Computed values

K2HgF2 in P4/nmm, #129 was studied in r2SCAN, where its net moment equals 0.00 μB per atom.
AlPO4 in P6_3, #173 was studied in r2SCAN, where its net moment equals 0.00 μB per atom.
Pb2HgF6 in P-62c, #190 was studied in r2SCAN+rVV10, where its net moment equals 0.00 μB per atom.
Within r2SCAN+rVV10, Tl3Cu3Ta2S8 in C2, #5 is found to have a net moment of 0.00 μB per atom.
Within r2SCAN0, ScInF6 in R-3, #148 is found to have a net moment of 0.00 μB per atom.
Ti4TaMn2Si in I4/mcm, #140 was studied in r2SCAN, where its net moment equals 0.25 μB per atom.
Within r2SCAN, MnBr2 in P-3m1, #164 is found to have a net moment of 0.00 μB per atom.
MnCO3 in R3, #146 was studied in HSE06, where its net moment equals 0.00 μB per atom.
Within r2SCAN+rVV10, La4I9Br3 in P1, #1 is found to have a net moment of 0.00 μB per atom.
CoMn2O4 in P2/m, #10 was studied in r2SCAN+rVV10, where its net moment equals 0.14 μB per atom. In experiments on CoMn2O4 (spinel), the saturation moment per atom is 0.014 μB (4 K).
CaPtAl in Pnma, #62 was studied in r2SCAN, where its net moment equals 0.00 μB per atom.
Within r2SCAN, ThUC4 in P4/mmm, #123 is found to have a net moment of 0.00 μB per atom.
In3GaP4 in P-43m was studied in r2SCAN, where its net moment equals 0.00 μB per atom.
Li3V5O8 in R-3m, #166 was studied in r2SCAN+U (remark: the magnetic order is undecided), where its net moment equals 0.12 μB per atom.
Sc2CI2 in Ibam, #72 was studied in r2SCAN+rVV10, where its net moment equals 0.00 μB per atom.
Pr3RuI3 in P2_1/m, #11 was studied in r2SCAN (remark: 4f moments left out), where its net moment equals 0.00 μB per atom.